Compound & Symmetry & Theory & Lowest ω_opt(Γ) (< 0 if imaginary) [cm⁻¹] \\
\hline
Mg2Si & Fm-3m & MS2 & 262.7 \\